Simulation summary

PBEsol gives SrLaPt₂Ga₂ (space group P-3m1) a lowest optical phonon frequency at Γ (imaginary shown as negative) of 57.22 1/cm, a basal-plane ρe-ph at room temperature of 23.25 μΩ-cm, a 300 K lattice-scattering resistivity along c of 51.24 μΩ-cm, an electron-phonon coupling constant λ of 0.486 and a mean free path of electrons at room temperature of 5.620 nm.
PBEsol gives Sr₂SnSe₃ (space group P-3m1) a lowest optical phonon frequency at Γ (imaginary shown as negative) of 50.12 1/cm.
HSE06 predicts that CsCl-type FeSi (biaxially strained by +2% in the (001) plane) has a lowest optical phonon frequency at Γ (imaginary shown as negative) of 298.3 1/cm.
r2SCAN predicts that Rb₂AsOF₅ (space group I4mm) (biaxially strained by +0.5% in the (110) plane) has a lowest optical phonon frequency at Γ (imaginary shown as negative) of 58.41 1/cm, an average electronic part of the relative permittivity of 2.038 and a n∞ (orientational average) of 1.427.
PBEsol gives Li₄CuNBrCl (space group Imm2) (biaxially strained by -0.5% in the (010) plane) a lowest optical phonon frequency at Γ (imaginary shown as negative) of 88.18 1/cm.
MACE-MPA-0 (machine-learned potential) gives YSc₅AlN₇ (space group R3m) a lowest optical phonon frequency at Γ (imaginary shown as negative) of 85.18 1/cm.
r2SCAN predicts that Sc3Mn2Zn (space group P4/mmm) (remark: doubtful) has a lowest optical phonon frequency at Γ (imaginary shown as negative) of 102.0 1/cm.
PET-OMat-S (machine-learned potential) predicts that BaAuPb₃ (space group I4mm) (fixed BaAuIn₃ cell) has a lowest optical phonon frequency at Γ (imaginary shown as negative) of 20.82 1/cm.
PET-MAD-S 1.6 (machine-learned potential) predicts that TiWGe2Si2 (space group F222) has a lowest optical phonon frequency at Γ (imaginary shown as negative) of 126.3 1/cm.
PBEsol predicts that ScNi4Pb (space group Cmmm) (on the lattice of ScNi4Ga) has a lowest optical phonon frequency at Γ (imaginary shown as negative) of -79.77 1/cm.
PET-OMAD-S (machine-learned potential) gives Bi2Ti4O11 (space group C2/m) (+1% uniaxial strain along [010], other dimensions held) a lowest optical phonon frequency at Γ (imaginary shown as negative) of -43.91 1/cm.
PET-OMat-S (machine-learned potential) predicts that Cs₂TiF₄Cl₂ (space group C2/m) (at a pressure of 1 GPa) has a lowest optical phonon frequency at Γ (imaginary shown as negative) of 11.53 1/cm.
PBEsol gives LaLuO3 (space group P3m1) (at 12 GPa) a lowest optical phonon frequency at Γ (imaginary shown as negative) of 113.5 1/cm, a mean phonon thermal conductivity κph at a temperature of 300 K of 10.39 W/m-K, a basal-plane (⊥ c) lattice thermal conductivity at room temperature of 9.795 W/m-K, a κph ∥ c at room temperature of 11.59 W/m-K and a lattice thermal conductivity (κxx + κyy + κzz)/3 at room temperature with one isotope per element of 10.39 W/m-K.
PET-OMat-S (machine-learned potential) gives Sc₂HfN (space group Immm) (biaxially strained by -2.4% in the (001) plane) a lowest optical phonon frequency at Γ (imaginary shown as negative) of 160.5 1/cm.
PBEsol gives CaAgPO₄ (space group I-4) a lowest optical phonon frequency at Γ (imaginary shown as negative) of 64.31 1/cm, an average electronic part of the relative permittivity of 2.854, a n∞ (orientational average) of 1.690 and an optical birefringence (extraordinary minus ordinary) of -0.015.
PBEsol predicts that NbCd₃ (space group Pm-3m) has a lowest optical phonon frequency at Γ (imaginary shown as negative) of 108.5 1/cm.